First-principles data

compound & system & functional & remark & result \\
\hline
reaction Rh(acac)(cod)* → Rh(CH3C(O)CHC(CH2)O)(cod)* + H* on Rh(211) precovered with 11.2 H per nm² & 1.78 nm² cell, acac: acetylacetonate, cod: 1,5-cyclooctadiene & harmonic transition-state theory on optB88-vdW//rev-vdW-DF2 & the same calculation in rev-vdW-DF2 missed its lab check on clean surfaces' barriers; any barrier to entering the layer is left out; may be too fast, as any rise to the separated fragments isn't counted & log10(s$_{r}$) at 300 °C, with s$_{r}$ the reactive sticking coefficient without blocking by the layer 0.0 \\
surface reaction Ru(CH$_{2}$CHCHCH$_{2}$)(CO)$_{3}$_ads → Ru(CH$_{2}$CHCHCH)(CO)$_{3}$_ads + H_ads on Ru(0001) with 7.5 × 10¹⁴ cm⁻² of preadsorbed NH & supercell area of 1.59 nm² & harmonic transition-state theory on rev-vdW-DF2 & this method missed its lab check on clean surfaces' barriers; the layer has a lower arrangement that the search missed; may be too fast, as any rise to the separated fragments isn't counted & log10(s$_{r}$) at 300 °C, with s$_{r}$ the reactive sticking coefficient without blocking by the layer 0.0 \\
the reaction SiH4* → SiH3* + H* on Mo(321) precovered with 5.4 Si per nm² & 1.11 nm² cell & harmonic transition-state theory on rev-vdW-DF2 & this method missed its lab check on clean surfaces' barriers & common logarithm of the reaction probability per molecule striking the surface from the gas at 300 °C 0.0 \\